First-principles data

| compound | space group | case | method | work function [eV] | experiment |
|---|---|---|---|---|---|
| cubic SnGaNb6 (201) | Pm-3 | - | r2SCAN | 3.98 | - |
| Hf2Rh3Cd | P4/mmm | (001) surface | r2SCAN | 3.81 | - |
| Heusler InAg2La (311) | - | - | r2SCAN | 3.44 | - |
| trigonal Bi2CuNi (10-13) | P-3m1 | treated as non-magnetic | r2SCAN | 4.04 | - |
| ZrSn2 | Fddd | (001) surface | r2SCAN | 3.98 | - |
| Zr3P | P42/n | (510) surface | r2SCAN | 3.40 | - |
| hexagonal NbSi2 (11-21) | - | - | r2SCAN | 4.32 | NbSi2 (P6222): work function = 4.18 eV (298 K) |
| trigonal Ta3C2 (01-17) | P-3m1 | - | r2SCAN | 4.00 | - |
| Sc3GaO | Pm-3m | (111) surface | r2SCAN | 4.02 | - |
| tetragonal Pt2TiMg (102) | P4/mmm | - | r2SCAN | 4.16 | - |
| orthorhombic Ga9Pd2Lu3 (100) | Immm | - | r2SCAN | 4.31 | - |
| orthorhombic GaTi3C (130) | Cmcm | - | r2SCAN | 4.09 | - |
| rhombohedral Al3AuHf2 (11-23) | R-3m | - | r2SCAN | 4.16 | - |
| orthorhombic GaRu2Y2 (011) | Immm | - | r2SCAN | 3.79 | - |
| orthorhombic CoFeGe4 (100) | Cmmm | - | r2SCAN | 4.87 | - |
| cubic CdPt7 (110) | Fm-3m | - | r2SCAN | 5.02 | - |